DFT results

[rev-vdW-DF2] adsorbed MoCl5 on tetragonal MoSi2(112) (Si termination, 19.4 Mo/nm² preadsorbed), slab area 1.24 × 10⁻¹⁴ cm² per cell (remark: the surface itself rearranges; the layer rearranges into a lower form than its reference; an adsorbed state may be short-lived; it may split as it lands): q_Bader(ads) = -1.94 e, adsorbate-induced work function change = 0.95 eV, highest unscaled harmonic adsorbate frequency ω_max = 350 cm-1
[r²SCAN+rVV10] (001)-(2×1) surface of Si with a Ge surface layer one atom thick, clean away from the reaction site, reaction GeH2* → Ge* + H2(g) (elimination from an adsorbed fragment; the group's H leaves with one of its own H atoms) bridging the two atoms of one dimer (Ge and Ge), slab model with a 2.36 nm² lateral cell (remark: not checked against measurements; the surface rearranged as it relaxed): E_rxn to fully separated products = 0.71 eV, E_rxn, adsorbed final state, no desorption = 0.63 eV, energy of desorption of the gaseous product = 0.07 eV
[one-shot HSE06 on r²SCAN+rVV10 orbitals and geometries] free-standing wurtzite (P6_3mc) GaN(10-10) slab with 5 cation layers, clean surface (remark: not checked against measurements; the k-mesh can miss a band edge): electron affinity from the bulk CBM, averaged over both surfaces = 3.45 eV
[r²SCAN] TaSi2 [P6222], W_Si (remark: not checked against measurements): solution energy of W relative to bulk W and bulk Si = 2.64 eV
[ωB97X-D3(BJ)] gaseous ZrCp2Cl⁻, singlet, anion of: chlorobis(cyclopentadienyl)zirconium (remark: a ground state's spin is unsure): Hirshfeld charge of the zirconium atom = 0.24 e, Hirshfeld fragment charge of each Cp = -0.43 e, Hirshfeld charge of the chlorine atom = -0.38 e
[transition-state theory on optB88-vdW//r²SCAN+rVV10] amorphous SiO2 with 4.1 OH/nm², reaction O-[C4H12NSi]* + MoCl5 → O-MoCl4* + [C4H12NSi]Cl at a full inhibitor layer of bis(dimethylamino)dimethylsilane (bound by SiMe2(NMe2)2 + H* → SiC4H12N* + C2H7N; 2.1 per nm²), supercell area 1.45 nm², p_gas = 10 Pa (remark: not checked against measurements; one patch of a glass that a learned potential made; the slab has a lower form; with estimated vibrations): log10 of the net rate per site in s⁻¹ at 250 °C, ignoring competing reactions = -15.9, log10 of the net rate per site in s⁻¹ at 400 °C, ignoring competing reactions = -12.6, log10 of the net rate per site in s⁻¹ at 550 °C, ignoring competing reactions = -10.5
[r²SCAN] B4 ZnO, Si_Zn, charge +2, C3v symmetry, atom: the defect's Si, with 4 O as neighbours: on-site force constant along the stiffest axis (all other atoms fixed) = 39.3 eV/Å², on-site force constant along the intermediate principal axis (all other atoms fixed) = 39.2 eV/Å², on-site force constant along the softest direction (all other atoms fixed) = 38.0 eV/Å²
[r²SCAN] rutile GeO2, Cu_Ge, ground-state structure at each charge state q (remark: not checked against measurements): trace of the relaxation volume tensor for q = -1, EF at the VBM = 2.4 Å³, ΔV_rel (q = -1, EF = EC) = -5.8 Å³
[HSE06 on r²SCAN geometries] amorphous In-Ga-Zn-O (In:Ga:Zn = 5:1:6), In atom (bonded to 6 O; 2.87 Å from the defect) at interstitial H (charge -1; as H on metal; nearest metals Zn at 1.7 Å, Zn at 1.7 Å, Zn at 1.8 Å, In at 2.9 Å and Zn at 3.3 Å) (remark: such values missed their lab check, which had only other elements; a learned potential made the glass; usually not the lowest form at this charge; includes a lasting rearrangement of the glass): C_Q (e²qQ/h) of ¹¹⁵In = 203 MHz
[ωB97M-V/C-PCM//B3LYP-D4] aqueous Si–Ge oxidation reaction between H2O2 and the Si(GeH3)(OH)2–GeH3 molecular cluster model of SiGe, 3 additional explicit water molecules, 1 M etchant, stepwise oxidation (remark: this method missed its lab check; ωB97M-V's barriers for Ge and SiGe are far above those from measured etch rates): overall free-energy barrier ΔG‡ (25 °C, largest climb from the reactants or any earlier minimum) = 99.9 kJ mol⁻¹, log₁₀(k_TST/s⁻¹) per bond (25 °C, [etchant] = 1 M) = -4.7
[PBE0-D3(BJ)//ωB97X-D3(BJ)] the gas-phase dissociation PbH2 → PbH + H (remark: not checked against measurements): BDE(0 K) = 2.09 eV
[HSE06] InGaZnO4 [P2/m], (Vac_O–Zn_Ga) defect complex, no cation disorder, lowest-energy defect geometry at each charge (remark: not checked against measurements): (+/-) CTL above the VBM = 2.96 eV, ∂(ε(+1/-1) − E_VBM)/∂P = -23 meV/GPa, linear pressure coefficient of E_CBM − ε(+1/-1) = 46 meV/GPa
[r²SCAN+rVV10] amorphous Al2O3 with 7.2 OH groups/nm², surface O atom (bonded to 2 Al; 4.9 Å below the adsorbate-free surface's top heavy atom) beside reacted MoF6 (split into F5MoO (with O from the slab, with no bond to the surface) and F (on Al)), adsorption density 0.90 nm⁻² (remark: one small patch, and a learned potential made the glass; the surface is metastable, as it has a lower form; includes a rearrangement of the slab; other products may be lower): bonded O–Al distance = 1.70 Å
[harmonic transition-state theory on optB88-vdW//rev-vdW-DF2] CH2CH* + O* -> CH2C* + OH* on Mo (110) (remark: the same calculation in rev-vdW-DF2 missed its lab check on barriers): log10 of the forward rate coefficient in s⁻¹ per surface site at 200 °C, for unit coverages of the reactants = -2.2, log10 of the forward rate coefficient in s⁻¹ per surface site at 300 °C, for unit coverages of the reactants = 0.5, log10 of the forward rate coefficient in s⁻¹ per surface site at 400 °C, for unit coverages of the reactants = 2.4, common logarithm of the rate constant of the back reaction in s⁻¹ per site, at 300 °C and unit coverages = 8.2
[ωB97X-D3(BJ)] reactant complex of the gas-phase reaction Ru(tmm)(CO)2 + Si(OOH)(OSiH3)3 → RuH(OOSi(OSiH3)3)(tmm)(CO)2, singlet; second reactant: a molecular model of a hydroperoxide; surface modeled: silica; tmm: trimethylenemethane: entropy relative to the separated reactants at 298 K and 1 bar = -222.9 J/(mol K), length of the extra ruthenium-silicon bond connecting the two reaction partners = 2.42 Å, Mayer bond order of the extra ruthenium–silicon bond connecting the two reactant fragments = 0.66, length of the extra ruthenium-hydrogen bond connecting the two reaction partners = 1.64 Å, Mayer bond order of the extra ruthenium–hydrogen bond connecting the two reactant fragments = 0.51, length of the extra carbon-silicon bond connecting the two reaction partners = 2.84 Å
[r²SCAN+rVV10] Os on Cu(110) in pseudomorphic registry, 2-layer film: work function (WF) = 5.25 eV, shortest distance between the first layer and substrate Cu atoms = 2.66 Å, average Bader charge of the first-layer atoms = -0.06 e, magnitude of the Hirshfeld spin moment per top-layer atom = 0.00 μB, d-band center of the top layer relative to the Fermi level = -1.82 eV
[r²SCAN-D4//ωB97X-D3(BJ)] gas-phase dissociative electron attachment e⁻ + Rh(hfac)(CO) → Rh(CO)⁻ + hfac, hfac: hexafluoroacetylacetonato (remark: not checked against measurements): thermodynamic threshold energy at 0 K = 2.51 eV
[r²SCAN] CuAl2 [I4/mcm], B trapped at a vacancy of Cu, B next to 2 Cu and 8 Al, including the vacancy's formation, B taken from α-rhombohedral B, removed Cu referred to the pure element (remark: not checked against measurements): heat of solution without zero-point correction = 1.62 eV
[RPBE//rev-vdW-DF2] Hf(NH)I3* → Hf(HI)NI2* on Hf/N-terminated HfN(100) (remark: this method puts whole depositions too far uphill; the program warned about an electronic state): ΔrE for separately adsorbed species = 3.04 eV
[r²SCAN ΔSCF] amorphous In-Ga-Zn oxide (In:Ga:Zn = 3:1:1), O atom (neighbours Ga at 1.95 Å (which has 5 O), Zn at 2.00 Å (4 O), In at 2.10 Å (5 O), In at 2.35 Å (6 O)), defect-free, quenched sample 2 (remark: not checked against measurements; a learned potential made the glass): O 1s core-level shift (CLS) from the mean O binding energy in the pristine film = 0.42 eV
[rev-vdW-DF2] Al-terminated Al3Ti(110) with one Al atom in the surface plane replaced by Ge (remark: this method missed its lab check on pure metals): ΔE_sub (Ge from Ge(s), Al to Al(s)) = -0.46 eV, energy of segregation from the corresponding site 5.4 Å deep to this site (negative if favorable) = -0.37 eV
[HSE06 on r²SCAN geometries] amorphous In-Ga-Zn-O (In:Ga:Zn = 1:1:4), O atom (bonded to 2 Ga and 1 Zn; 2.51 Å from the defect) at an O vacancy (charge +2; the missing O was bonded to 1 Ga and 3 Zn; nearest metals Zn at 1.8 Å, Zn at 2.3 Å, Zn at 2.3 Å, Ga at 2.3 Å and Ga at 3.2 Å) (remark: such values missed their lab check; a learned potential made the glass; includes a lasting rearrangement of the glass): oxygen-17 quadrupolar coupling C_Q = 5.94 MHz
[RPBE//rev-vdW-DF2] reaction cyclo[C(CH3)CH2CH2CH2CH2]* → cyclo[C(CH3)CH2CH2CH2CH]* + H* on Si-terminated ZrSi2(021) (axes c < a < b) (remark: not checked against measurements): ΔrE for separately adsorbed species = 0.22 eV
[r²SCAN with semicore states] amorphous In-Ga-Zn-O (In:Ga:Zn = 3:1:2), O atom (bonded to 4 In at 2.10 to 2.32 Å), quenched sample no. 7, free of defects (remark: such values missed their lab check; a learned potential made the glass; the sign means little, as η is near 1): oxygen-17 quadrupolar coupling C_Q = -1.78 MHz
[ωB97M-V//ωB97X-D3(BJ)] the gas-phase dissociative ionization e⁻ + GaBr3(CO) → GaBr3 + CO⁺ + 2 e⁻ (remark: not checked against measurements): thermodynamic threshold energy at 0 K = 14.46 eV
[r²SCAN+rVV10] AlMe3 adsorbed on bare β-Mo2N(001), coverage 0.69 per nm², intact (remark: this method missed its lab check; the surface is metastable, as it has a lower form): adsorption energy relative to half a TMA dimer in the gas phase = -2.09 eV
[PBEsol + Landauer transport] S at the (10-11)[1-210] symmetric tilt grain boundary in hcp Ru, substituting for Ru, 7.6 solute atoms per nm² (remark: the same calculation in r2SCAN missed its lab check on pure metals' clean boundaries; the solute changed the boundary's structure; may not be converged): RA_doped − RA_clean = 0.526 fΩ m², AR = 0.810 fΩ m², mean reflection coefficient for electrons = 56.7 %, Landauer conductance per unit cross-sectional area = 0.7004 ×10¹⁵ S/m²
[rev-vdW-DF2//r²SCAN+rVV10] initially clean amorphous HfO2 after adsorption of 5.0 HF/nm², periodic surface cell, 1.20 nm² in area (remark: a rebuilt layer, which a real surface needn't reach; one patch of a glass that a learned potential made): vacuum level offset between the modified and unmodified surfaces (modified minus unmodified), referenced to the bulk-like region of the slab = -0.08 eV
[TASK on r²SCAN geometries] C2/m β-Ga2O3 with 5.56% S-for-O substitution (3.2×10²¹ dopants per cm³), periodic array of neutral dopants, site beside 3 Ga (1 of them tetrahedral), at the undoped r2SCAN lattice, no spin-orbit coupling (remark: not checked against measurements; the valence band edge is ill-defined): dopant-induced energy shift of the lowest-lying state split from the valence-band edge = -0.250 eV, spectral weight (SW) of the lowest of the levels split from the top of the valence band = 46 %, doping-induced shift of the second-lowest sublevel of the split valence band edge = 0.710 eV, spectral weight of the second-lowest sublevel of the split valence band edge = 36 %
[TASK on r²SCAN geometries] F-43m SiGe containing 7.3×10²⁰ cm⁻³ of Pb_Si defects (3.12% of Si sites), ordered alloy, neutral dopants in a periodic supercell, undoped r2SCAN lattice parameters, without SOC (remark: not checked against measurements): impurity scattering potential for electrons (rms matrix element times cell volume) at q = 0.57 Å⁻¹ and 0.04 eV from the conduction band edge = 57 eV Å³
[ωB97M-V/SMD//B3LYP-D4] Si–Si bond breaking by F⁻ attack on SiH2(SiH3)-SiH3 in water (cluster model for Si), microsolvated by 3 extra waters, 1 mol/L etchant, associative route (remark: this method missed its lab check; rough, as its top isn't a saddle): in vacuo electronic energy contribution to the free energy of activation at 25 °C = -15.0 kJ mol⁻¹, continuum solvation contribution to ΔG‡ at 25 °C = 56.9 kJ mol⁻¹, contribution of the zero-point energy change to the free energy of activation at 25 °C = 3.7 kJ mol⁻¹, finite-temperature enthalpy correction to the Gibbs free energy barrier (without ZPVE) at 25 °C = 0.1 kJ mol⁻¹, −TΔ‡S (25 °C) = 52.5 kJ mol⁻¹
[r²SCAN+rVV10] Y2O3 in non-crystalline form, reaction Y-O + HF → Y-F + H-O of one molecule with one Y-O bond, 3 typical bonds, averaged (remark: this method missed its lab check on reaction energies; a learned potential made the glass; the search is unsure in glasses with a metal; at some sites the attacked bond doesn't fully break): ΔrE relative to the infinitely separated molecule and glass, negative if exoergic = -1.13 eV